the study of a defect (r2SCAN, against HSE06's band edges) predicts that Cu on Hg's site in AgHgPO4 (Fdd2) has an E_f(defect) at EF = (EV + EC)/2 for the most favorable chemical potentials of 0.50 eV.
r2SCAN+rVV10 predicts that the (101) surface of Lu2GeTe (I4_1/amd) has a surface energy per unit area of 0.92 J/m².
the study of a defect in HSE06 (with r2SCAN's lattice and size correction) gives Hf on Ta's site in Ba2Ta2O7 (Cmcm) a donor level below the CBM (HSE06) of 2.82 eV, a HSE06 acceptor ionisation energy of the defect, measured from the top of the valence band of 1.66 eV and a HSE06 trap depth of the deepest defect level, relative to the nearest band edge of 1.66 eV.
r2SCANh predicts that ZrGa24In7N32 (P-43m) has a theoretical energy gap of 0.00 eV.